Computed values

1. Al1 C1 V2 (No. 194), one B atom captured by the V monovacancy: PBEsol on rescaled r2SCAN geometries (remark: not checked against measurements) log₁₀(N_vac/N_host) for a trapped B fraction of 0.5 at T = 100 °C -29.4, log₁₀(N_vac/N_host) for a trapped B fraction of 0.5 at T = 400 °C -16.3, log₁₀(N_vac/N_host) for a trapped B fraction of 0.5 at T = 800 °C -10.2
2. initially bare β-Si3N4(10-10), then modified (added HF: 0.8 per nm²), recoil ejection of H from the surface, kick along the outward normal to the H atom, which has 1 H-N bond to the surface and lies 1.33 Å below the highest atom, 1.32 nm² cell at 0 K: r2SCAN molecular dynamics (remark: not checked against measurements) energy threshold for recoil-induced ejection (E_thr) 4.71 eV, ratio of threshold recoil energy to frozen-atom removal energy 1.11
3. α-quartz GeO2 (No. 152), gold substituting for germanium: r2SCAN with HSE06 band edges (remark: spin-orbit coupling matters here, and is left out; less sure for a partly filled d or f shell; an unsure finite-size correction; the host's gap may be too narrow) ε(-1/-3) − E_v 4.86 eV, E_c − ε(-1/-3) 0.62 eV
4. amorphous TiSi2O6 network, reaction Si-O + H2O → Si-OH + H-O of one molecule with one Si-O bond, at one 1.66 Å bond picked for a low transition state, with the attacked Si bonded to 4 O, and the leaving O to 1 Si and 1 Ti at an angle of 142° to the bond: PBE0-D3(BJ) on r2SCAN+rVV10 geometries (remark: barely checked against measurements; a learned potential made the glass; other bonds change too; probably about 0.2 eV too low, to judge by coupled cluster on molecules; the search is unsure in glasses with a metal) energy barrier relative to the most stable pre-reaction complex at the bond 0.45 eV
5. aqueous [Ca(C6H4O2)(OH)(H2O)5]⁻, distorted dodecahedral, singlet, ligand bound by 2 phenolic O; ligand, in any protonation state: catecholate: B3LYP-D4/C-PCM with no outer waters shortest bond length from Ca to the ligand's phenolic O 2.328 Å, longest bond length from Ca to the ligand's phenolic O 2.412 Å, d(Ca–OH) 2.410 Å, shortest Ca–O(water) distance 2.509 Å, longest Ca–OH2 bond length 2.611 Å
6. ligand-exchange equilibrium [NbO(C2H3O2)(OH)2(H2O)2] + C2H4O2 ⇌ [NbO(C2H3O2)(C2H4O2)(OH)2(H2O)] + H2O in water, ligand, in any protonation state: acetate: r2SCAN-D4/SMD//B3LYP-D4 with 12 explicit outer waters (remark: not checked against measurements, and ωB97M-V/SMD's mean absolute error on binding constants is 2.5 log units) decimal logarithm of the equilibrium constant K at 25 °C -2.1
7. H/Si(110) at 1 ML on top Si sites, with an excess of 1.6 H per nm², recoil ejection of SiH2 from the surface, kick along the outward normal to the group SiH2 as a whole, which has 2 Si-Si bonds to the surface and whose Si lies 1.30 Å below the highest atom, 1.25 nm² cell at 0 K: r2SCAN meta-GGA (remark: Bader's method divides the host's own bonds unreliably) net atomic charge from Bader analysis of the Si atom about to be kicked 1.33 e, mean partial charge from Bader analysis on the silicon attached to it before momentum transfer 0.55 e
8. single Ir-for-Rh substitution 0.2 Å under the mixed Al–Rh termination of RhAl(110): rev-vdW-DF2 (remark: this method missed its lab check on pure metals) reaction energy ΔE for host + Ir(s) → Ir-substituted host + Rh(s) 0.25 eV
9. zinc blende GeSi, chromium substituting for germanium, ordered model, charge -1, 3 unpaired electrons, no free-carrier scattering: PBEsol (partly with r2SCAN force constants) + T-matrix and Boltzmann transport (remark: the same calculation in r2SCAN missed its lab check on dopants that give free carriers; leaves out scattering by the defect's spin or reorientation; rough, as its electronic state depends on the k-points; the real, disordered material conducts heat much less well) lattice thermal conductivity κ_L (300 K, 1e17 defects/cm³) 106 W/mK, phononic thermal conductivity at 300 K with 1 × 10¹⁸ defects per cubic centimeter 94.5 W/mK, lattice thermal conductivity at 300 K for a defect concentration of 1 × 10¹⁹ cm⁻³ 62.3 W/mK, κ_latt(300 K) at a defect concentration of 1×10²⁰ cm⁻³ 23.8 W/mK, κ_ph (T = 300 K, n_def = 1 × 10²¹ cm⁻³) 6.59 W/mK
10. RuCl2(CO)2(ads) on RuAl(110) with Al/Ru termination: rev-vdW-DF2 shortest Ru–Al bond length between adsorbate and surface 2.50 Å, minimum Ru-Ru bond length between adsorbate and surface 2.70 Å, shortest C–Ru bond length between adsorbate and surface 2.10 Å, shortest C–Al bond length between adsorbate and surface 2.31 Å, shortest O–Ru bond length between adsorbate and surface 2.29 Å, shortest Cl–Ru bond length between adsorbate and surface 2.48 Å
11. monoclinic HfO2, complex formed by lutetium substituting for hafnium and zirconium substituting for hafnium, charge +1, spin 1, about C1 symmetry, nucleus: Hf with 7 O at 2.04 to 2.20 Å, 2.11 Å from the atom with the most spin: PBEsol on HSE06 geometries (remark: the isotropic part lacks core polarization) isotropic hyperfine coupling constant of ¹⁷⁷Hf -7.26 MHz, ¹⁷⁷Hf dipolar HFC A_dip (A∥ = A_iso + 2A_dip) -0.21 MHz
12. reaction Hf(CH3O)(MeCp)2(CH3)(NH2)* → Hf(CH3O)(MeCp)2(CH3)* + NH2* on Hf/N-terminated HfN(100): rev-vdW-DF2 (remark: this method missed its lab check) forward activation barrier from the adsorbed reactant 1.09 eV
13. Si dangling bond backed by two O and one Si near the SiO2/Si(110) interface, 1.4 Å into the amorphous SiO2 from interface 1, total charge 0, reaction: Si-H + HCl → Si-Cl + H2: HISS (remark: one path at one site in one model; the products have a lower arrangement; not checked against measurements) energy of the transition state relative to the final state 1.74 eV, ΔE_rxn -0.26 eV
14. Mo1 N1 (No. 62), bromine in an interstitial position, Br takes a site of N and pushes that atom out, under 1 bar of Br2, if no compound forms: PBEsol on rescaled r2SCAN geometries (remark: not checked against measurements; the defect's cell may have distorted, which slightly raises its energy; the small cell strains the interstitial, raising its energy) common logarithm of the equilibrium Br-to-host atom ratio in solid solution at 100 °C -112.9, common logarithm of the equilibrium Br-to-host atom ratio in solid solution at 400 °C -64.9, common logarithm of the equilibrium Br-to-host atom ratio in solid solution at 800 °C -42.6
15. SrO-terminated tetragonal SrTiO3(001), initially bare, with 9.9 O per nm² each replaced by 2 F, 1.21 nm² cell: r2SCAN+rVV10 (remark: a rebuilt layer, which a real surface needn't reach; from a provisional projection) mean ICOHP for F-Sr pairs where the added F binds to 3 Sr -0.90 eV, mean BO(F–Sr) by ICOBI, added F bonded to 3 Sr 0.10
16. RhSi (Pnma), Ge migration by the interstitial mechanism, axes b < a < c: r2SCAN meta-GGA (remark: not checked against measurements) E_m along [010] 1.05 eV, barrier to migration parallel to the (100) plane 1.36 eV, activation energy for migration in three dimensions 1.94 eV, solution energy at the highest saddle point, relative to bulk Ge 3.88 eV, true interstitial energy above the ground-state configuration on a host lattice site 1.03 eV, direct interstitial hopping barrier (no intermediate substitutional configuration) 0.88 eV
17. α-cristobalite SiO2(101) with 4.9 single silanols per nm², reaction O-AlMe(OiPr)* + NH2 → O-AlMe(OCMe2)* + NH3 (hydrogen abstraction by a radical; following O-H* + AlMe2(OiPr) → O-AlMe(OiPr)* + CH4; the grafted Al is bonded to one O and one OH of the surface), 1.63 nm² cell: RPBE//r2SCAN+rVV10 (remark: not checked against measurements; no other adsorption site was searched) reactant adsorption energy (negative if bound) -0.37 eV
18. β-Ga2O3 (No. 12), titanium substituting for gallium, on the Ga site with 6 O neighbours at a mean 2.00 Å, net spin 0 μB at charge +1 and 1 μB at charge 0: r2SCAN meta-GGA (remark: the host also self-traps holes; such energies were too low in their lab check) classical (Franck-Condon) emission energy for radiative hole capture at charge 0 2.03 eV
19. Si on C's site near the interface of nitrided SiO2 on the polar faces of 4H-SiC, 6.4 Å into the 4H-SiC from interface 1, the Si face, (0001), of 4H-SiC against nitrided SiO2, at a site bonded to 4 Si: TASK (remark: one site in one model; the same calculation in HSE06 missed its lab check) effective U for charge state +1 0.47 eV
20. Al8Mo3 (C2/m), interstitial O next to a vacancy of Al, vacancy on the 4i Al site whose nearest neighbor is Al at 2.65 Å, cell with β = 101°: RPBE + defect scattering theory (remark: not checked against measurements; only the initial slope, as a whole at.% may add far less; may not be converged with the cell's size) orientationally averaged specific residual resistivity (dilute limit) 4340 μΩ cm per at.%
21. reaction SiCl4* → SiCl3* + Cl* on Ru/Si-terminated CsCl-type RuSi(110) precovered with 6.2 Cl per nm², 0.97 nm² cell: RPBE//rev-vdW-DF2 (remark: the search may have missed a lower arrangement of the layer; DFT didn't follow the whole path) E_a,app (from the gas-phase reactant) 3.10 eV
22. rutile SnO2, complex formed by gallium substituting for tin and tantalum substituting for tin, charge +1, spin 1/2, about Cs symmetry, nucleus: Sn with 6 O at 2.05 to 2.09 Å, 4.86 Å from the atom with the most spin, mean of 2 alike: DD-PBE0 on HSE06 geometries (remark: the isotropic part lacks core polarization) isotropic ¹¹⁹Sn hyperfine coupling constant A_iso 12.3 MHz, A_dip(¹¹⁹Sn) (A∥ = A_iso + 2A_dip) -0.63 MHz
23. O-vacancy complex with 2 N in place of 2 neighboring O, near the interface between amorphous HfO2 and the amorphous In2O3 beneath it, 0.0 Å into the amorphous HfO2 from interface 1: r2SCAN meta-GGA (remark: one site in one model; one charge is only metastable; involves a charge at which two N have bonded as N2 or its anion; includes a wider rearrangement of the stack; an unsure charge correction; its depth differs with its charge; the same calculation in HSE06 missed its lab check) Fermi level above the amorphous In2O3 VBM at which charge states +5 and +4 have equal formation energy 1.52 eV
24. gas-phase conversion of Ta(CH3)3(NH2)Cl to Ta(CH3)3(NH2)2 via protonolysis by NH3 with release of HCl: ωB97M-V//ωB97X-D3(BJ) (remark: this method missed its lab check on transition metals' reaction enthalpies) 298 K reaction enthalpy 86.0 kJ mol⁻¹, reaction free energy ΔG at 100 °C and 1 bar 93.7 kJ mol⁻¹, reaction free energy ΔG at 200 °C and 1 bar 95.3 kJ mol⁻¹, reaction free energy ΔG at 300 °C and 1 bar 96.5 kJ mol⁻¹, reaction free energy ΔG at 400 °C and 1 bar 97.6 kJ mol⁻¹